{"formula": "Ge3C", "sg": "P3m1, trigonal", "case": "(11-20) facet, thickness t = 8.9 Å", "xc": "LDA", "EA [eV]": 4.61}
{"formula": "NbSi2C3", "sg": "P3m1, trigonal", "case": "(11-20) facet, thickness t = 6.3 Å", "xc": "PBEsol", "EA [eV]": 4.21}
{"formula": "wurtzite gallium mononitride", "case": "(11-20) facet, thickness t = 14.3 Å", "experimental value": "GaN (wurtzite, P63mc): electron affinity 4.1 eV (298 K)", "xc": "WC", "EA [eV]": 3.95}
{"formula": "hexagonal-diamond germanium", "case": "(11-20) facet, 8.1 Å film with H-terminated surfaces", "xc": "PBE", "EA [eV]": 3.33}
{"formula": "SnSi2Ge3", "sg": "P3m1", "case": "(11-20) surface, 8.0 Å film, hydrogen-capped", "xc": "WC", "EA [eV]": 3.22}
{"formula": "SiO2", "sg": "C2221", "case": "(110) surface, 4.3 Å film", "experimental value": "SiO2 (amorphous): electron affinity 0.9 eV (298 K)", "xc": "HSE06@PBE", "EA [eV]": 2.27}
{"formula": "chalcostibite copper antimony disulphide", "sg": "Pnma, orthorhombic", "case": "(100) facet, thickness t = 6.0 Å", "experimental value": "CuSbS2 (Pnma): electron affinity 3.43 eV (XPS)", "xc": "PBEsol", "EA [eV]": 4.76}
{"formula": "lead zirconate titanate 50/50", "sg": "Amm2, orthorhombic", "case": "(010) facet, thickness t = 16.0 Å", "xc": "revPBE", "EA [eV]": 2.76}
{"formula": "indium(II) telluride", "case": "two-dimensional (2D) nanosheet", "xc": "r2SCAN", "EA [eV]": 3.65}
{"formula": "CdHgS2", "sg": "R3m, rhombohedral", "case": "(11-20) facet, thickness t = 6.2 Å", "xc": "PBEsol", "EA [eV]": 4.42}
{"formula": "HfSeS", "sg": "Cm, monoclinic", "case": "two-dimensional (2D) nanosheet, 2-layer", "xc": "PBE+D3(BJ)", "EA [eV]": 5.09}
{"formula": "magnesium monosulfide", "sg": "P63mc, hexagonal", "case": "(10-10) facet, thickness t = 6.9 Å", "xc": "LDA", "EA [eV]": 3.39}